Zn4SeS3 [P-43m] by HSEsol (remark: doubtful: it includes the strain energy of another functional's geometry) => energy of mixing from ZnS and ZnSe in the F-43m structure 7.247 meV/atom
Zn2SeS [P-4m2] by WC (remark: doubtful: it includes the strain energy of another functional's geometry) => energy of mixing from ZnS and ZnSe in the F-43m structure 9.679 meV/atom
cubic ordered ZnSe0.75S0.25 [P-43m] by GGA-PBEsol (remark: doubtful: it includes the strain energy of another functional's geometry) => energy of mixing from ZnS and ZnSe in the F-43m structure 7.287 meV/atom